{"formula": "pristine monoclinic ZrO2(-111)", "case": "ligand transfer O* + NbCl5 → O-NbCl4* + Cl*, which hands Cl to a top Zr atom (originally bonded to 6 O), A = 1.33 nm² per surface cell", "xc": "r2SCAN+rVV10", "Bader charge of the reacting Zr atom at the transition state [e]": 2.65, "Bader charge of the reacting O atom at the transition state [e]": -1.13, "Bader charge of the reacting Nb atom at the transition state [e]": 2.53, "Bader charge of the reacting Cl atom at the transition state [e]": -0.68}